At the r²SCAN level, face-centered cubic palladium (uniaxial strain ∥ [111]: -0.8%) shows an electron-phonon resistivity at 300 K of 9.4 micro-ohm cm. In experiments on unstrained Pd (fcc, Fm-3m), the resistivity is 10.8 μΩ cm (273 K).